Calculated properties

| compound | case | theory | remark | work function [eV] |
|---|---|---|---|---|
| HfSnS2Se2 | two-dimensional crystal | DFT (PBE) | - | 5.96 |
| YCI | two-dimensional crystal | DFT (LDA) | - | 4.72 |
| TiReS2Se2 | sheet | DFT (LDA) | doubtful | 5.95 |
| ZnIn2O4 | sheet | PBE+D3 | doubtful | 6.34 |